Q: What does r²SCAN+rVV10 give for In₅I₅Br (C2/m)?
A: The avg. Bader vol. (In) is 28.9 Å³, the avg. Bader vol. (I) is 48.9 Å³ and the avg. Bader vol. (Br) is 37.2 Å³.

Task: estimate the r2SCAN result for Gd₂Cu(SO₄)₂(TeO₃)₂ (P1̄).
Answer: m*_DOS (electrons) 19 m0, 300 K effective density of conduction-band states NC 2e+21 cm⁻³, energy separation to the next conduction band of the same spin 1.87 eV, density of states effective mass of holes 21 m0, Nv at 300 K 2.4e+21 cm⁻³ and splitting between the top valence band and the next same-spin band 0.28 eV

Q: What does r2SCAN give for CrRh₄ZnGa₂ (P4/mmm) (remark: metallic, and in good metals electrons carry most of the heat)?
A: The K/μ is 2.34, the longitudinal elastic wave velocity (vl) is 5.63 km/s, the vt is 2.94 km/s, the mean acoustic wave velocity is 3.28 km/s, the TD is 411 K and the minimum lattice contribution to the thermal conductivity is 1.1 W/(m·K).

Q: What does r2SCAN give for Tm3Co11B4 (P6/mmm)?
A: The zz component of the B electric-field-gradient tensor in its principal axis system is -0.30 ×10²¹ V/m², the B-site field-gradient asymmetry parameter is 0.00, the unsigned quadrupole coupling constant (QCC) of B is 0.294 MHz and the frequency of the uppermost B NQR line is 0.147 MHz.

Task: estimate the HSE06 result for Fr₂ThO₃ (C2/m).
Answer: computed band gap 3.73 eV

Q: What does r2SCAN give for Mg₂Zr₃Rh₃ (P6₃/mcm)?
A: The density of states at the Fermi energy is 0.75 per eV per atom.

Task: estimate the r²SCAN+rVV10 result for C₁₀H₈ClN₃O₂ (P1̄).
Answer: m*_DOS (electrons) 10 m0, 300 K effective density of conduction-band states NC 8.4e+20 cm⁻³, energy difference between the first and second conduction bands 0.22 eV, hole effective mass 5.9 m0, density of states effective mass of holes 8.1 m0 and Nv at 300 K 5.8e+20 cm⁻³

Q: What does r2SCAN give for NiRuAs (F-43m)?
A: The wavelength of the dip in R(λ) is 390 nm and the reflectivity at the dip is 39 %.

Q: What does r2SCAN give for NaClF2 (P63/mmc)?
A: The volume per atom is 16.8 Å3/atom.

Task: estimate the r2SCAN result for Y₃IrPtAl₂Sn₂ (Amm2).
Answer: color coordinate L* 74, CIELAB a* (+ red, − green) -3, CIE b* 3 and CIELAB chroma 4

Task: estimate the r2SCAN result for K2UO2F4 (C2/m).
Answer: avg. Bader vol. (K) 19.5 Å³, avg. Bader vol. (U) 14.6 Å³, avg. Bader vol. (O) 16.1 Å³ and avg. Bader vol. (F) 15.8 Å³

Task: estimate the r²SCAN+U result for Ba₇Mn(BO₃)₆ (R3̄).
Answer: total magnetic moment per atom 0.09 μB per atom

Task: estimate the r²SCAN+rVV10 result for CsPdTe (C2/m).
Answer: formation energy per atom -0.81 eV/atom

Task: estimate the r2SCAN result for TaCrGe (P6̄2m).
Answer: formation energy per atom -0.21 eV/atom

Q: What does r²SCAN shifted to the HSE06 gap give for BaPr₂In₂O₇ (P4₂/mnm)?
A: The refractive index n (λ → ∞) is 2.01, the optical permittivity ε_opt is 4.05, the RI at 589 nm is 2.06, the optical birefringence (λ → ∞) is 0.016, the birefringence at 589 nm is 0.017 and the constringence is 34.

Q: What does r²SCAN+rVV10 give for glycine silver nitrate (P2₁/c)?
A: The formation energy per atom is -0.55 eV/atom.

Task: estimate the r2SCAN result for EuOsIrSi₂ (I4̄m2).
Answer: zz component of the Eu electric-field-gradient tensor in its principal axis system -15.4 ×10²¹ V/m², Eu-site field-gradient asymmetry parameter 0.00, unsigned quadrupole coupling constant (QCC) of Eu 336 MHz, frequency of the uppermost Eu NQR line 101 MHz, zz component of the Si electric-field-gradient tensor in its principal axis system 2.17 ×10²¹ V/m² and Si-site field-gradient asymmetry parameter 0.80

Q: What does r2SCAN give for AgMg3Se4 (Pm-3m)?
A: The unscreened Drude plasma frequency ħω_p is 3.25 eV, the lowest plasmon excitation energy is 1.22 eV, the width of the transparent region above the plasmon frequency is 0.00 eV, the solar absorptance of an opaque sample is 71 %, the VLT (10 nm film) is 86 % and the average interband ε₂ between 800 and 2500 nm is 4.9.

Q: What does HSE06 give for AgNiScF₆ (P3̄1c)?
A: The computed band gap is 4.99 eV.

Task: estimate the r2SCAN result for Li2Nb3Cl9 (C2/m).
Answer: volume per atom 25.6 Å3/atom

Task: estimate the r²SCAN+U result for Ba2VO3F (Pmmn).
Answer: formation energy per atom -3.11 eV/atom

Task: estimate the r2SCAN result for MgNi₇B₃ (I4₁/amd) (remark: metallic, and in good metals electrons carry most of the heat).
Answer: K/μ 2.55, longitudinal elastic wave velocity (vl) 6.74 km/s, vt 3.42 km/s, mean acoustic wave velocity 3.84 km/s, TD 538 K and minimum lattice contribution to the thermal conductivity 1.7 W/(m·K)

Task: estimate the r²SCAN+rVV10 shifted to the HSE06 gap result for Ba₃Sc₂Sb₄ (C2/m).
Answer: refractive index n (λ → ∞) 3.32, optical permittivity ε_opt 11.0, RI at 589 nm 3.39, optical birefringence (λ → ∞) 0.502, birefringence at 589 nm 0.948 and direct optical absorption onset E_onset at 1 μm⁻¹ 0.66 eV

Q: What does HSE06 give for Ni2CrTi3(PO4)6 (R3)?
A: The highest Cr on-site moment magnitude within atom-centered spheres is 2.42 Bohr magnetons, the highest Ni on-site moment magnitude within atom-centered spheres is 1.78 Bohr magnetons and the highest Ti on-site moment magnitude within atom-centered spheres is 0.69 Bohr magnetons.

Q: What does r2SCAN give for Sc4RuInGa2 (R-3m)?
A: The volume per atom is 18.9 Å3/atom.

Task: estimate the r²SCAN+U shifted to the HSE06 gap result for Ni₃Mn₂Nb(PO₄)₆ (P1).
Answer: refractive index n at 40° from [100] (λ = 589 nm) 1.05, principal index of refraction at λ = 589 nm with vibration direction 48° from c 1.21 and refractive index at 589 nm in a direction 54° from the b axis 1.67

Q: What does r2SCAN give for HfZrCoNi (F4̄3m)?
A: The total magnetic moment per atom is 0.07 μB per atom.

Q: What does r2SCAN give for ScTi₅Ir₆ (Immm)?
A: The N(EF) with SOC is 0.83 per eV per atom and the E_coh (SOC) is 6.41 eV/atom.

Task: estimate the r2SCAN result for LaCo₄ (I4/mmm).
Answer: bulk resistivity times mean free path along the axis where the product is largest 29.7 ×10⁻¹⁶ Ω m² and transport spin polarization Pt 61 %

Q: What does r²SCAN+rVV10 give for NaBaP (P-62m)?
A: The zz component of the Na electric-field-gradient tensor in its principal axis system is -0.53 ×10²¹ V/m², the Na-site field-gradient asymmetry parameter is 0.33, the unsigned quadrupole coupling constant (QCC) of Na is 1.33 MHz, the frequency of the uppermost Na NQR line is 0.675 MHz, the zz component of the Ba electric-field-gradient tensor in its principal axis system is 11.9 ×10²¹ V/m² and the Ba-site field-gradient asymmetry parameter is 0.07.

Q: What does r2SCAN give for Ta₃Cr₃C (Fd3̄m)?
A: The occupation n_5d per Ta atom is 3.9, the Ta 5d-band center vs. EF (occupied states) is -2.78 eV, the occupation n_3d per Cr atom is 5.1, the Cr 3d-band center vs. EF (occupied states) is -2.03 eV, the occupation n_2p per C atom is 3.3 and the C 2p-band center vs. EF (occupied states) is -4.64 eV.

Task: estimate the r2SCAN result for Sr₂NpHfS₆ (P2₁/c).
Answer: unsigned quadrupole coupling constant (QCC) of Hf 379 MHz and frequency of the uppermost Hf NQR line 79.3 MHz